First-principles data

When cubic Ge4Si3Ta (P-43m) is calculated with GFN1-xTB (tight binding), the bulk modulus is 78 GPa. When tetragonal MgNaP (P4/nmm) is calculated with PBEsol+D3(BJ)-ATM, the bulk modulus is 43 GPa.